When NiPd14Pt [Amm2] is calculated with r2SCAN, the Fermi-level density of states is 1.16 per eV per atom.
We ran r2SCAN on Hf<sub>2</sub>Rh<sub>4</sub>Pd<sub>2</sub>B [I4/mmm, no. 139] and found that its Fermi-level density of states is 0.52 per eV per atom.
We ran r2SCAN+rVV10 on Hf<sub>2</sub>Te<sub>3</sub>Se [P-3m1, no. 164] and found that its Fermi-level density of states is 0.072 per eV per atom.
We ran r2SCAN on NbV3Cr4 [P4/mmm] and found that its Fermi-level density of states is 0.93 per eV per atom.
When ScHf2Zr4 [R-3m] is calculated with r2SCAN, the Fermi-level density of states is 0.89 per eV per atom.
When YCu<sub>2</sub>In [P6<sub>3</sub>/mmc, no. 194] is calculated with r2SCAN, the Fermi-level density of states is 0.58 per eV per atom.
When LaFeBC [P4/nmm, no. 129] is calculated with r2SCAN, the Fermi-level density of states is 0.31 per eV per atom.
When YAgAuZn [F-43m] is calculated with r2SCAN, the Fermi-level density of states is 0.63 per eV per atom.
We ran r2SCAN+rVV10 on AgSnTeSe [R-3m, no. 166] and found that its Fermi-level density of states is 0.29 per eV per atom.
When CaY2Sc [P4/mmm] is calculated with r2SCAN, the Fermi-level density of states is 0.46 per eV per atom.
When LaCoIn [C2/m] is calculated with r2SCAN, the Fermi-level density of states is 0.50 per eV per atom.
When Cr2Pt9Sb [P4/mmm] is calculated with r2SCAN, the Fermi-level density of states is 1.00 per eV per atom.
When gamma-Au5Zn8 [I-43m] is calculated with r2SCAN, the Fermi-level density of states is 0.12 per eV per atom.
When TiTaGaN [P-6m2] is calculated with r2SCAN, the Fermi-level density of states is 0.48 per eV per atom.
When Ti<sub>3</sub>Ru<sub>2</sub> [P4/mmm, no. 123] is calculated with r2SCAN, the Fermi-level density of states is 0.63 per eV per atom.
We ran r2SCAN on Sc<sub>3</sub>Ru<sub>2</sub>Ir [P-3m1, no. 164] and found that its Fermi-level density of states is 0.48 per eV per atom.
When MnFe<sub>3</sub>P<sub>4</sub> [Pm, no. 6] is calculated with r2SCAN, the Fermi-level density of states is 0.42 per eV per atom.
We ran r2SCAN on ZrNb2AlB8 [P6/mmm] and found that its Fermi-level density of states is 0.22 per eV per atom.
We ran r2SCAN on ScMnGe [Pnma, no. 62] and found that its Fermi-level density of states is 0.64 per eV per atom.
When SrCaRh2Zn [Imm2] is calculated with r2SCAN, the Fermi-level density of states is 0.39 per eV per atom.
We ran r2SCAN on Nb<sub>2</sub>NiSi<sub>2</sub> [C2/m, no. 12] and found that its Fermi-level density of states is 0.17 per eV per atom.
We ran r2SCAN on AgPtIrO6 [P-31c] and found that its Fermi-level density of states is 0.34 per eV per atom.
When TiTaRhIr [I-4m2, no. 119] is calculated with r2SCAN, the Fermi-level density of states is 0.80 per eV per atom.
When Ba<sub>3</sub>FeO<sub>5</sub> [Fmmm, no. 69] is calculated with r2SCAN+U, the Fermi-level density of states is 0.28 per eV per atom.